crystal  case  method  remark  VIE [eV]  adiabatic ionization energy (AIE) [eV]  vertical electron affinity [eV]  adiabatic electron affinity [eV]  anion vertical electron detachment energy (VEDE) [eV]
gaseous TaH4  name: tantalum tetrahydride  ωB97M-V//ωB97X-D3(BJ)  not checked against measurements  7.94  7.90  1.14  1.28  1.43